DFT results

| Crystal | System | Method | Minimum Mo-Si distance [angstrom] | Minimum Mo-Ni distance [angstrom] | Mo solute Bader net charge [e] | Expansion normal to the boundary relative to the clean boundary [angstrom] |
|---|---|---|---|---|---|---|
| Mo_Si substitutional defect at the (110) twin boundary of MnP-type NiSi | 1.47 solute atoms per nm² | DFT (r2SCAN) | 2.38 | 2.46 | 0.59 | 0.06 |